Calculated properties

| Formula | Case | Method | Remark | Result |
|---|---|---|---|---|
| Al0.75Sc0.25N with 2.08% cation-site In doping in the layered-hexagonal (h-BN-type) phase, layers held planar | stress-free, one quasi-random Al35Sc12InN48 cell | PBEsol | not checked against measurements | a-axis lattice constant 3.410 Å; lattice constant c 4.259 Å |
| rutile TiO2 | hydrogen at an interstitial site, charge +1, Cs symmetry, local vibrational mode: the highest of 2, mainly a stretch of O-H | RPBE at r²SCAN's lattice | the perfect host has unstable modes in r2SCAN | ω_harm 3446 cm⁻¹ |
| SiO2 (amorphous, 4.1 surface F per nm²) | C atom (bonded to H and 2 C; one of 3 alike) of intact adsorbed pyridine, coverage 0.69 per nm² | PBEsol ΔSCF on r²SCAN+rVV10 geometries | its lab check passed, but had no case like this; one small patch, and a learned potential made the glass; the surface is metastable, as it has a lower form | C 1s XPS binding energy referred to the vacuum level of the surface before adsorption and calibrated to a single measured peak 291.68 eV |
| gaseous CuO2 | name: copper dioxide | PBE0-D3(BJ)//ωB97X-D3(BJ) | not checked against measurements; a ground state's spin is unsure | first adiabatic ionization energy (cation relaxes to a rearranged structure) 10.14 eV |
| (2×1)-O/W(110) with 1/2 ML of O at 3-fold sites | reaction MoF6 → MoF5* + F*, 1.13 nm² cell | rev-vdW-DF2//r²SCAN+rVV10 | r2SCAN+rVV10 missed its lab check on barriers; includes a rearrangement of the surface | barrier height measured from the adsorbed state 0.10 eV |
| amorphous In-Ga-Zn oxide (In:Ga:Zn = 5:1:6) | hydroxyl's O at interstitial H (charge +1) | r2SCAN | such values missed their lab check; a learned potential made the glass; some sites include a lasting rearrangement of the glass | mean magnitude of the ¹⁷O quadrupolar coupling constant C_Q over 16 sites 5.52 MHz; ¹⁷O C_Q magnitude (min of 16 sites) 3.31 MHz; maximum magnitude of the ¹⁷O quadrupolar coupling constant C_Q over 16 sites 7.04 MHz; standard deviation (1σ) of the magnitude of the ¹⁷O quadrupolar coupling constant C_Q over 16 sites 1.21 MHz; average absolute ¹⁷O quadrupole coupling constant C_Q for the 8 sites where O is bonded to 2 In and 1 Zn 5.38 MHz; average absolute ¹⁷O quadrupole coupling constant C_Q for the 5 sites where O is bonded to 1 In and 2 Zn 5.22 MHz |
| gas-phase reaction CH2CHI → C2H2 + HI | - | ωB97M-V//PBE0-D3(BJ) | not checked against measurements | reaction enthalpy at 298 K 129.4 kJ/mol |
| a-In2O3 | In atom (bonded to 5 O at 2.08 to 2.24 Å), defect-free, quenched sample 4 | HSE06 on r²SCAN geometries | such values missed their lab check, which had only other elements; a learned potential made the glass; the sign means little, as η is near 1 | ¹¹⁵In NMR quadrupolar coupling parameter C_Q 118 MHz |